Relaxed structures from a DFT study of a W vacancy near the interface of amorphous HfO2 on monolayer WSe2

They can include metastable forms and reference structures, such as a clean host or a free molecule. Learned potentials proposed many of the starting structures, and made any amorphous part.

A periodic cell (H8Hf50O104Se32W15, charge -2), relaxed in r2SCAN+rVV10:
209
Lattice="13.1978 0 0 0 11.4296 0 0 0 20.1295" pbc="T T T"
Se 10.379 3.474 1.45
Se 8.619 6.323 1.377
Se 12.063 0.761 1.55
Se 6.989 3.411 1.516
Se 6.929 9.249 1.518
Se 2.029 0.736 1.648
Se 5.302 0.729 1.62
Se 0.41 3.612 1.594
Se 3.625 3.575 1.593
Se 5.293 6.448 1.585
Se 2.015 6.48 1.613
Se 11.93 6.469 1.581
Se 0.362 9.329 1.629
Se 3.619 9.361 1.64
Se 8.667 0.576 1.737
Se 10.167 9.295 1.795
W 7.021 5.372 3.093
W 10.264 5.359 3.116
W 5.263 2.64 3.235
W 8.764 2.65 3.186
W 3.652 5.479 3.24
W 5.298 8.424 3.237
W 2.024 2.649 3.295
W 11.97 2.638 3.26
W 0.364 5.509 3.257
W 11.952 8.345 3.295
W 2.015 8.375 3.297
W 0.406 11.238 3.325
W 3.661 11.223 3.311
W 10.573 11.331 3.312
W 8.229 10.028 3.39
Se 8.629 6.525 4.551
Se 8.686 0.686 4.843
Se 7.05 3.531 4.801
Se 5.408 6.43 4.775
Se 5.409 0.785 4.887
Se 0.379 3.636 4.945
Se 3.667 3.615 4.935
Se 10.299 3.587 4.924
Se 2.015 6.449 4.919
Se 11.839 6.416 4.883
Se 10.238 9.364 4.921
Se 2.059 0.755 4.99
Se 12.053 0.823 5.048
Se 0.367 9.302 4.979
Se 3.675 9.318 4.959
Se 6.829 9.259 5.196
H 2.963 5.783 7.023
H 5.937 6.609 7.018
O 5.472 3.434 7.248
H 8.489 7.116 7.238
H 0.411 0.333 7.536
O 3.58 6.077 7.709
O 0.161 10.843 7.733
O 0.974 2.049 7.764
O 10.972 2.523 7.794
O 6.193 6.278 7.896
Hf 5.976 1.682 7.986
O 8.431 7.72 7.994
O 2.844 9.36 8.199
O 4.048 0.938 8.281
O 7.981 1.332 8.429
O 13.113 4.991 8.525
O 1.069 7.637 8.54
Hf 12.704 3.106 8.604
Hf 5.039 4.676 8.719
O 11.966 8.619 8.911
O 6.047 11.117 8.932
O 10.709 6.367 9.039
Hf 2.427 1.866 9.08
O 3.211 3.768 9.135
Hf 3.021 7.489 9.109
Hf 0.689 9.62 9.111
Hf 9.924 2.009 9.312
Hf 10.039 8.233 9.302
O 5.041 8.502 9.342
Hf 4.102 10.456 9.289
Hf 6.865 7.461 9.473
O 8.783 3.732 9.599
Hf 12.765 6.659 9.56
O 5.856 2.863 9.66
O 9.878 11.213 9.678
O 2.129 11.374 9.81
O 8.14 9.184 9.868
Hf 7.81 11.217 9.874
O 11.834 1.314 10.138
O 0.881 2.9 10.218
O 6.52 5.457 10.197
O 4.108 6.027 10.216
O 11.301 3.6 10.33
Hf 9.938 5.156 10.605
O 1.664 6.212 10.597
O 2.284 9.005 10.623
O 8.826 7.011 10.727
O 13.077 10.541 10.917
Hf 7.301 3.296 11.007
Hf 2.398 4.338 10.985
O 8.378 1.434 11.071
O 3.212 2.094 11.121
O 13.151 7.99 11.191
O 10.522 8.975 11.215
Hf 11.193 11.113 11.256
O 11.599 6.031 11.402
O 4.304 10.734 11.361
O 6.422 7.823 11.594
O 7.068 10.479 11.698
Hf 12.669 2.627 11.762
Hf 1.719 10.944 11.842
Hf 5.262 6.05 11.902
O 8.863 4.321 12.123
Hf 1.757 7.701 12.136
Hf 8.475 8.741 12.074
O 6.298 1.882 12.312
Hf 4.395 1.257 12.435
O 0.907 4.191 12.367
O 3.785 4.662 12.381
O 6.346 4.415 12.524
O 3.852 7.782 12.482
O 0.757 1.195 12.636
O 11.229 1.265 12.585
Hf 5.313 9.351 12.626
Hf 11.729 7.622 12.657
O 9.367 10.628 12.893
Hf 7.642 0.49 13.158
O 1.394 9.44 13.163
O 11.791 3.685 13.296
O 2.955 0.131 13.362
O 9.773 8.029 13.515
O 0.461 7.029 13.575
O 5.602 11.266 13.646
O 7.197 8.913 13.731
O 11.971 9.444 13.733
O 8.591 2.214 13.793
Hf 7.854 4.187 13.941
O 3.687 2.449 13.991
Hf 0.042 5.002 14.103
O 7.99 6.19 14.145
O 5.267 6.285 14.079
Hf 10.568 2.358 14.194
O 11.45 6.162 14.152
Hf 4.28 4.335 14.424
Hf 1.859 1.49 14.462
O 2.693 5.586 14.565
O 4.853 8.981 14.644
O 0.655 3.06 14.8
Hf 10.279 9.939 14.777
O 10.54 0.532 15.076
O 6.232 3.833 15.079
O 9.612 4.218 15.129
Hf 6.671 7.524 15.139
Hf 0.371 9.302 15.126
O 7.652 0.022 15.159
Hf 9.77 6.451 15.184
Hf 3.538 7.279 15.24
O 1.176 11.222 15.44
Hf 5.599 10.74 15.617
O 2.209 8.664 15.762
O 10.152 8.287 15.998
O 11.48 2.569 16.07
O 13.17 5.105 16.108
O 11.945 10.12 16.184
O 5.205 7.095 16.431
O 2.256 2.062 16.468
O 4.199 3.974 16.525
O 7.954 6.806 16.518
O 13.145 7.805 16.612
O 6.016 1.129 16.746
O 6.652 9.376 16.663
O 3.974 11.08 16.832
O 8.084 2.841 16.871
Hf 0.215 3.167 16.882
Hf 11.391 0.539 17.035
O 2.955 6.537 17.04
O 9.545 10.64 16.954
Hf 8.209 0.765 17.051
Hf 6.156 3.368 17.087
O 10.275 5.789 17.063
Hf 10.088 3.703 17.225
Hf 1.914 0.105 17.4
O 0.046 1.141 17.582
Hf 12.398 6.12 17.799
Hf 1.702 7.955 17.806
O 9.939 1.632 17.912
Hf 10.575 8.969 17.878
Hf 3.162 3.107 18.081
O 11.899 4.074 18.122
O 6.407 5.106 18.081
Hf 4.688 6.427 18.236
O 1.36 9.896 18.261
O 1.367 3.741 18.361
Hf 8.079 6.386 18.436
Hf 5.004 0.522 18.537
O 7.264 0.023 18.649
O 5.159 2.606 18.685
O 8.775 8.392 18.661
Hf 6.944 9.409 18.674
O 3.04 1.128 18.794
O 11.361 7.495 18.802
O 11.472 10.637 18.759
O 8.986 4.522 18.853
O 0.795 6.574 18.851
O 6.383 7.456 18.938
O 3.573 8.017 18.956
O 3.545 4.958 19.137
H 2.627 5.281 19.247
H 4.051 8.862 19.184
O 5.121 10.063 19.154
H 12.344 10.534 19.167
H 8.562 3.969 19.524

A periodic cell (H8Hf50O104Se32W15, charge -1, net moment 1 μB), relaxed in r2SCAN+rVV10:
209
Lattice="13.1978 0 0 0 11.4296 0 0 0 20.1295" pbc="T T T"
Se 8.899 0.794 1.477
Se 12.166 0.797 1.549
Se 10.474 3.618 1.507
Se 5.376 6.406 1.542
Se 8.733 6.423 1.465
Se 12.078 6.49 1.54
Se 7.078 9.307 1.467
Se 10.384 9.354 1.52
Se 7.065 3.499 1.602
Se 0.53 3.627 1.588
Se 3.756 3.567 1.642
Se 2.129 6.501 1.607
Se 0.507 9.356 1.589
Se 2.167 0.754 1.678
Se 3.754 9.409 1.653
Se 5.518 0.719 1.822
W 8.696 8.323 3.127
W 10.459 11.314 3.129
W 8.873 2.679 3.214
W 12.067 2.685 3.236
W 0.474 5.537 3.248
W 7.098 5.488 3.166
W 10.411 5.534 3.164
W 5.432 8.348 3.163
W 12.028 8.392 3.207
W 2.119 2.664 3.321
W 5.367 2.663 3.338
W 3.748 5.5 3.255
W 2.131 8.4 3.286
W 0.495 11.237 3.3
W 3.766 11.26 3.394
Se 7.102 9.404 4.681
Se 8.746 0.825 4.768
Se 5.457 6.459 4.821
Se 8.74 6.456 4.814
Se 10.309 9.377 4.795
Se 12.01 0.783 4.916
Se 7.157 3.602 4.854
Se 0.457 3.656 4.945
Se 10.435 3.687 4.882
Se 2.103 6.484 4.915
Se 12 6.506 4.886
Se 0.446 9.315 4.939
Se 3.836 9.293 4.949
Se 2.089 0.765 5.017
Se 3.731 3.654 4.976
Se 5.414 0.84 5.116
H 5.826 6.656 7.048
O 5.462 3.471 7.249
H 2.822 5.695 7.16
H 8.454 7.058 7.298
H 0.346 0.347 7.535
O 3.523 6.08 7.702
O 0.104 10.849 7.705
O 0.912 2.064 7.759
O 10.923 2.534 7.78
O 6.119 6.307 7.905
Hf 5.916 1.694 7.977
O 8.373 7.728 7.991
O 2.794 9.374 8.183
O 3.989 0.96 8.294
O 7.925 1.344 8.416
O 13.062 5.013 8.497
O 1.018 7.654 8.534
Hf 12.646 3.129 8.605
Hf 4.989 4.688 8.729
O 11.913 8.629 8.901
O 5.993 11.119 8.907
O 10.652 6.38 9.023
Hf 2.363 1.882 9.083
O 3.151 3.785 9.123
Hf 2.97 7.507 9.111
Hf 0.631 9.637 9.1
Hf 9.867 2.017 9.297
Hf 9.986 8.248 9.303
O 4.981 8.514 9.344
Hf 4.045 10.474 9.277
Hf 6.809 7.477 9.481
O 8.732 3.742 9.582
Hf 12.712 6.674 9.551
O 5.789 2.877 9.665
O 9.824 11.215 9.666
O 2.064 11.386 9.799
O 8.086 9.193 9.856
Hf 7.756 11.226 9.856
O 11.76 1.331 10.151
O 0.821 2.919 10.217
O 6.471 5.471 10.191
O 4.05 6.034 10.219
O 11.257 3.624 10.32
Hf 9.884 5.168 10.592
O 1.609 6.228 10.59
O 2.23 9.022 10.613
O 8.772 7.023 10.722
O 13.016 10.559 10.909
Hf 7.249 3.301 10.991
Hf 2.344 4.354 10.983
O 8.334 1.441 11.058
O 3.15 2.107 11.117
O 13.097 8.005 11.186
O 10.469 8.982 11.209
O 4.256 10.753 11.345
Hf 11.129 11.127 11.262
O 11.542 6.052 11.389
O 6.367 7.834 11.59
O 7.021 10.491 11.68
Hf 12.61 2.646 11.766
Hf 1.655 10.969 11.831
Hf 5.207 6.055 11.895
O 8.819 4.319 12.107
Hf 1.7 7.721 12.128
Hf 8.424 8.753 12.064
O 6.253 1.889 12.299
Hf 4.348 1.269 12.42
O 0.854 4.215 12.366
O 3.732 4.668 12.38
O 6.296 4.419 12.509
O 3.794 7.793 12.467
O 0.705 1.217 12.639
O 11.183 1.276 12.606
Hf 11.675 7.639 12.649
Hf 5.254 9.366 12.6
O 9.329 10.644 12.87
Hf 7.602 0.499 13.137
O 1.339 9.464 13.155
O 2.906 0.144 13.347
O 11.752 3.698 13.312
O 9.717 8.043 13.508
O 0.414 7.065 13.591
O 5.564 11.275 13.629
O 7.14 8.94 13.715
O 11.91 9.471 13.713
O 8.539 2.224 13.793
Hf 7.808 4.199 13.917
O 3.643 2.455 13.983
Hf 0.005 5.023 14.109
O 7.943 6.203 14.093
O 11.406 6.174 14.141
O 5.206 6.285 14.06
Hf 10.515 2.376 14.204
Hf 4.232 4.337 14.418
Hf 1.819 1.5 14.454
O 2.636 5.583 14.57
O 4.796 8.977 14.622
O 0.632 3.088 14.815
Hf 10.221 9.963 14.769
O 10.435 0.563 15.117
O 6.192 3.835 15.061
O 9.563 4.237 15.132
Hf 6.605 7.532 15.085
Hf 0.319 9.318 15.102
O 7.654 11.406 15.134
Hf 9.717 6.458 15.155
Hf 3.477 7.277 15.236
O 1.146 11.222 15.433
Hf 5.59 10.716 15.587
O 2.131 8.647 15.77
O 10.142 8.289 15.969
O 11.442 2.59 16.079
O 13.11 5.136 16.12
O 11.904 10.157 16.142
O 7.907 6.831 16.437
O 5.158 7.091 16.403
O 2.237 2.057 16.462
O 4.167 3.982 16.523
O 6.001 1.122 16.683
O 13.044 7.862 16.681
O 6.616 9.361 16.653
O 3.959 11.062 16.814
O 8.064 2.844 16.884
Hf 0.18 3.189 16.882
Hf 11.362 0.552 17.047
Hf 8.201 0.756 17.016
O 2.913 6.545 17.05
O 9.537 10.625 17.008
Hf 6.13 3.36 17.06
O 10.147 5.81 17.096
Hf 10.043 3.706 17.244
Hf 1.889 0.111 17.389
O 0.026 1.159 17.574
Hf 12.358 6.131 17.834
Hf 1.667 7.968 17.817
Hf 10.626 8.953 17.832
O 9.914 1.638 17.928
O 6.405 5.102 18.029
Hf 3.143 3.098 18.07
O 11.854 4.095 18.135
Hf 4.677 6.421 18.209
Hf 8.1 6.4 18.314
O 1.334 9.913 18.281
O 1.351 3.748 18.354
Hf 4.998 0.497 18.456
O 7.237 0.027 18.603
O 8.785 8.376 18.604
O 5.149 2.575 18.663
Hf 6.953 9.394 18.682
O 11.549 10.609 18.732
O 3.034 1.115 18.783
O 8.95 4.545 18.92
O 0.763 6.584 18.866
O 6.386 7.439 18.878
O 11.292 7.462 18.853
O 3.564 8.016 18.956
H 12.467 10.487 19.023
O 3.549 4.941 19.146
H 2.631 5.268 19.246
H 4.045 8.859 19.184
O 5.131 10.08 19.182
H 8.425 3.959 19.483

A periodic cell (H8Hf50O104Se32W15, charge -1, net moment 1 μB), relaxed in r2SCAN+rVV10:
209
Lattice="13.1978 0 0 0 11.4296 0 0 0 20.1295" pbc="T T T"
Se 8.603 6.305 1.382
Se 6.975 3.411 1.511
Se 10.347 3.459 1.474
Se 1.988 0.73 1.626
Se 5.258 0.73 1.569
Se 12.02 0.745 1.559
Se 0.375 3.605 1.586
Se 3.596 3.571 1.578
Se 5.268 6.427 1.57
Se 1.987 6.471 1.602
Se 11.898 6.478 1.594
Se 6.927 9.22 1.56
Se 0.347 9.323 1.617
Se 3.613 9.339 1.637
Se 8.602 0.543 1.78
Se 10.139 9.282 1.826
W 6.984 5.368 3.097
W 10.221 5.356 3.12
W 5.241 2.624 3.209
W 8.727 2.623 3.201
W 3.624 5.474 3.234
W 5.29 8.381 3.236
W 1.996 2.641 3.281
W 11.951 2.627 3.266
W 0.344 5.5 3.253
W 1.992 8.362 3.292
W 11.952 8.37 3.308
W 0.382 11.221 3.322
W 3.634 11.233 3.283
W 10.54 11.327 3.339
W 8.21 10 3.456
Se 8.599 6.512 4.575
Se 5.396 0.753 4.827
Se 7.015 3.522 4.8
Se 5.373 6.401 4.787
Se 8.67 0.675 4.891
Se 0.362 3.63 4.943
Se 3.648 3.597 4.923
Se 10.274 3.579 4.92
Se 1.993 6.439 4.921
Se 11.819 6.421 4.878
Se 3.665 9.318 4.939
Se 2.04 0.75 4.977
Se 0.369 9.301 4.995
Se 10.242 9.364 4.961
Se 12.042 0.816 5.058
Se 6.801 9.219 5.246
H 5.895 6.656 7.032
O 5.478 3.432 7.247
H 2.864 5.683 7.161
H 8.501 7.079 7.264
H 0.417 0.339 7.55
O 3.571 6.072 7.694
O 0.17 10.842 7.718
O 0.977 2.055 7.758
O 10.982 2.524 7.792
O 6.172 6.301 7.891
Hf 5.983 1.699 8.034
O 8.438 7.709 7.997
O 2.857 9.363 8.187
O 4.052 0.943 8.27
O 7.988 1.341 8.436
O 13.126 5.001 8.505
O 1.077 7.644 8.536
Hf 12.712 3.118 8.607
Hf 5.039 4.689 8.716
O 11.974 8.621 8.908
O 6.053 11.126 8.941
O 10.719 6.369 9.039
Hf 2.43 1.87 9.078
O 3.213 3.776 9.123
Hf 3.028 7.498 9.113
Hf 0.692 9.624 9.11
Hf 9.939 2.013 9.319
Hf 10.048 8.235 9.306
O 5.043 8.506 9.344
Hf 4.105 10.461 9.285
Hf 6.871 7.466 9.477
O 8.795 3.737 9.599
Hf 12.775 6.662 9.559
O 5.853 2.878 9.675
O 9.89 11.216 9.682
O 2.133 11.377 9.801
O 8.149 9.185 9.862
Hf 7.824 11.218 9.877
O 11.837 1.319 10.152
O 0.888 2.907 10.216
O 6.526 5.467 10.183
O 4.109 6.022 10.217
O 11.316 3.609 10.326
Hf 9.95 5.161 10.608
O 1.668 6.217 10.593
O 2.293 9.007 10.614
O 8.836 7.014 10.731
O 13.088 10.547 10.915
Hf 7.32 3.302 11.012
Hf 2.406 4.343 10.984
O 8.392 1.437 11.075
O 3.22 2.097 11.113
O 13.157 7.997 11.189
O 10.53 8.975 11.216
Hf 11.203 11.114 11.267
O 11.612 6.036 11.402
O 4.301 10.741 11.358
O 6.428 7.827 11.591
O 7.076 10.484 11.693
Hf 12.679 2.633 11.768
Hf 1.732 10.954 11.839
Hf 5.267 6.052 11.899
O 8.879 4.317 12.125
Hf 1.759 7.708 12.135
Hf 8.482 8.744 12.074
O 6.308 1.89 12.309
Hf 4.402 1.269 12.434
O 0.916 4.201 12.367
O 3.795 4.659 12.382
O 6.365 4.426 12.515
O 3.857 7.784 12.471
O 0.77 1.204 12.636
O 11.245 1.264 12.602
Hf 5.314 9.357 12.614
Hf 11.734 7.629 12.657
O 9.376 10.633 12.887
Hf 7.652 0.495 13.152
O 1.405 9.45 13.159
O 11.804 3.69 13.303
O 2.965 0.139 13.363
O 9.777 8.036 13.518
O 0.465 7.05 13.584
O 5.61 11.274 13.636
O 7.199 8.922 13.724
O 11.973 9.46 13.722
O 8.596 2.219 13.796
Hf 7.86 4.19 13.941
O 3.692 2.455 13.991
Hf 0.053 5.012 14.106
O 7.998 6.193 14.134
O 5.265 6.285 14.073
Hf 10.574 2.364 14.2
O 11.456 6.169 14.154
Hf 4.275 4.342 14.427
Hf 1.867 1.494 14.463
O 2.688 5.596 14.561
O 4.851 8.986 14.631
O 0.671 3.074 14.808
Hf 10.285 9.946 14.774
O 10.505 0.543 15.101
O 6.232 3.836 15.07
O 9.622 4.228 15.135
Hf 6.669 7.525 15.114
Hf 0.374 9.309 15.116
O 7.663 0.011 15.153
Hf 9.773 6.455 15.18
Hf 3.536 7.288 15.237
O 1.185 11.224 15.44
Hf 5.604 10.745 15.6
O 2.205 8.669 15.771
O 10.175 8.289 15.993
O 11.49 2.571 16.076
O 13.167 5.117 16.114
O 11.951 10.137 16.168
O 5.208 7.107 16.421
O 2.268 2.061 16.471
O 4.204 3.982 16.528
O 7.954 6.83 16.497
O 13.135 7.826 16.634
O 6.657 9.376 16.643
O 6.024 1.129 16.73
O 3.985 11.073 16.833
O 8.094 2.843 16.867
Hf 0.222 3.176 16.885
Hf 11.396 0.543 17.044
Hf 8.223 0.766 17.036
O 2.961 6.545 17.04
O 9.554 10.633 16.987
Hf 6.162 3.364 17.075
O 10.234 5.803 17.092
Hf 10.092 3.703 17.229
Hf 1.919 0.107 17.399
O 0.056 1.147 17.584
Hf 12.402 6.129 17.81
Hf 1.709 7.963 17.809
O 9.946 1.636 17.924
Hf 10.606 8.965 17.868
Hf 3.172 3.104 18.079
O 11.901 4.087 18.127
O 6.429 5.106 18.063
Hf 4.707 6.429 18.221
O 1.364 9.904 18.282
O 1.378 3.74 18.369
Hf 8.113 6.382 18.397
Hf 5.014 0.512 18.518
O 7.273 0.022 18.634
Hf 6.969 9.402 18.628
O 5.17 2.598 18.679
O 8.797 8.388 18.659
O 3.05 1.123 18.795
O 11.362 7.489 18.828
O 11.531 10.62 18.756
O 8.989 4.51 18.869
O 0.802 6.579 18.856
O 6.408 7.453 18.93
O 3.592 8.017 18.958
O 3.56 4.963 19.135
H 12.44 10.491 19.07
H 2.639 5.287 19.219
H 4.079 8.861 19.174
O 5.154 10.057 19.166
H 8.509 3.944 19.487

A periodic cell (H8Hf50O104Se32W15), relaxed in r2SCAN+rVV10:
209
Lattice="13.1978 0 0 0 11.4296 0 0 0 20.1295" pbc="T T T"
Se 8.882 0.73 1.389
Se 7.022 3.435 1.528
Se 10.47 3.545 1.501
Se 8.729 6.333 1.505
Se 2.103 0.639 1.643
Se 12.084 0.66 1.555
Se 0.488 3.516 1.574
Se 3.709 3.473 1.605
Se 5.371 6.341 1.552
Se 2.1 6.401 1.597
Se 12.048 6.38 1.565
Se 0.489 9.229 1.595
Se 10.38 9.236 1.56
Se 7.141 9.292 1.608
Se 5.42 0.619 1.742
Se 3.784 9.294 1.686
W 8.809 2.523 3.08
W 12.033 2.56 3.227
W 0.455 5.42 3.249
W 3.718 5.393 3.233
W 7.073 5.375 3.165
W 10.384 5.413 3.196
W 8.715 8.218 3.172
W 12.02 8.274 3.24
W 10.423 11.171 3.21
W 2.083 2.546 3.293
W 5.34 2.569 3.288
W 5.452 8.226 3.254
W 2.119 8.288 3.291
W 0.466 11.115 3.293
W 3.723 11.194 3.361
Se 8.664 0.577 4.688
Se 7.132 3.447 4.797
Se 5.416 6.286 4.837
Se 8.706 6.324 4.848
Se 12.011 0.671 4.924
Se 0.428 3.531 4.933
Se 3.705 3.535 4.943
Se 10.347 3.492 4.851
Se 2.09 6.365 4.914
Se 11.99 6.366 4.91
Se 7.033 9.167 4.857
Se 10.32 9.234 4.864
Se 2.056 0.667 5.006
Se 5.399 0.752 5.042
Se 0.446 9.208 4.955
Se 3.812 9.214 4.955
H 5.78 6.716 7.072
O 5.467 3.474 7.241
H 2.757 5.651 7.282
H 8.466 7.026 7.326
H 0.36 0.365 7.556
O 3.511 6.087 7.701
O 0.123 10.86 7.7
O 0.928 2.087 7.772
O 10.966 2.514 7.811
O 6.1 6.336 7.902
Hf 5.94 1.718 8.019
O 8.386 7.716 7.999
O 2.81 9.392 8.187
O 4.004 0.979 8.287
O 7.948 1.351 8.427
O 13.092 5.043 8.486
O 1.034 7.675 8.548
Hf 12.673 3.167 8.629
Hf 4.992 4.705 8.728
O 11.927 8.644 8.907
O 6.01 11.14 8.915
O 10.669 6.394 9.025
Hf 2.382 1.899 9.092
O 3.158 3.807 9.135
Hf 2.987 7.53 9.126
Hf 0.641 9.655 9.112
Hf 9.898 2.016 9.331
Hf 9.997 8.262 9.308
O 4.992 8.535 9.345
Hf 4.062 10.491 9.282
Hf 6.818 7.484 9.487
O 8.758 3.744 9.588
Hf 12.724 6.695 9.56
O 5.801 2.893 9.67
O 9.847 11.209 9.699
O 2.078 11.404 9.802
O 8.093 9.197 9.851
Hf 7.78 11.229 9.865
O 0.827 2.924 10.24
O 6.487 5.471 10.183
O 4.075 6.055 10.22
O 11.736 1.339 10.253
O 11.287 3.646 10.328
Hf 9.903 5.182 10.591
O 1.629 6.245 10.606
O 2.242 9.041 10.622
O 8.779 7.03 10.724
O 13.034 10.577 10.924
Hf 7.273 3.318 10.999
Hf 2.346 4.364 11.006
O 8.36 1.45 11.069
O 3.165 2.121 11.124
O 13.108 8.023 11.195
O 10.475 8.979 11.215
Hf 11.139 11.11 11.327
O 11.554 6.07 11.394
O 4.269 10.768 11.35
O 6.373 7.84 11.586
O 7.041 10.497 11.683
Hf 12.616 2.648 11.808
Hf 1.676 10.998 11.833
Hf 5.218 6.062 11.901
O 8.833 4.334 12.106
Hf 1.707 7.738 12.136
Hf 8.43 8.746 12.068
O 6.269 1.897 12.285
Hf 4.368 1.282 12.424
O 0.859 4.236 12.388
O 3.737 4.687 12.395
O 6.308 4.428 12.516
O 3.803 7.807 12.465
Hf 5.257 9.37 12.607
O 0.737 1.243 12.661
O 11.232 1.24 12.724
Hf 11.681 7.652 12.658
O 9.35 10.661 12.875
Hf 7.617 0.512 13.129
O 1.345 9.495 13.168
O 2.928 0.16 13.357
O 11.768 3.702 13.351
O 9.721 8.043 13.504
O 0.426 7.09 13.608
O 5.584 11.291 13.632
O 7.13 8.936 13.71
O 11.893 9.516 13.676
O 8.54 2.24 13.789
Hf 7.83 4.216 13.92
O 3.672 2.47 13.99
Hf 0.02 5.043 14.14
O 7.961 6.218 14.089
O 5.212 6.3 14.068
O 11.424 6.188 14.153
Hf 10.513 2.388 14.25
Hf 4.262 4.351 14.435
Hf 1.857 1.525 14.468
O 2.658 5.589 14.608
O 4.781 8.991 14.635
O 0.678 3.124 14.847
Hf 10.214 10.02 14.782
O 6.223 3.859 15.073
O 9.584 4.248 15.138
Hf 6.618 7.531 15.089
Hf 0.322 9.391 15.065
O 7.691 11.343 15.12
Hf 9.733 6.481 15.155
O 10.23 0.635 15.285
Hf 3.477 7.282 15.27
O 1.202 11.231 15.448
Hf 5.621 10.719 15.579
O 2.04 8.587 15.796
O 10.147 8.335 15.941
O 11.916 10.285 16.042
O 11.489 2.591 16.1
O 13.131 5.181 16.164
O 7.931 6.827 16.433
O 5.175 7.094 16.416
O 2.279 2.064 16.482
O 4.207 3.977 16.534
O 6.661 9.338 16.624
O 6.051 1.12 16.656
O 12.874 7.998 16.846
O 4 11.052 16.831
O 8.116 2.842 16.877
Hf 0.224 3.209 16.905
Hf 8.291 0.756 16.956
Hf 11.39 0.564 17.136
Hf 6.18 3.371 17.068
O 10.186 5.826 17.098
O 2.935 6.578 17.096
O 9.605 10.593 17.163
Hf 10.078 3.71 17.257
Hf 1.94 0.133 17.411
O 0.074 1.179 17.602
Hf 10.794 8.895 17.796
Hf 12.358 6.113 17.915
Hf 1.667 7.996 17.854
O 9.957 1.672 17.988
O 6.437 5.116 18.044
Hf 3.199 3.103 18.086
O 11.883 4.086 18.175
Hf 4.726 6.459 18.235
Hf 8.158 6.415 18.312
O 1.373 9.943 18.331
Hf 5.069 0.487 18.449
O 1.407 3.765 18.372
O 7.295 0.04 18.555
O 8.859 8.351 18.596
Hf 7.067 9.412 18.602
O 5.21 2.569 18.666
O 11.731 10.534 18.71
O 3.095 1.119 18.801
O 8.989 4.55 18.928
O 0.788 6.601 18.902
O 6.447 7.469 18.909
H 12.679 10.408 18.908
O 11.259 7.399 18.95
O 3.587 8.057 18.971
O 3.612 4.955 19.157
H 2.689 5.274 19.234
H 4.091 8.892 19.185
O 5.242 10.074 19.186
H 8.439 3.954 19.454
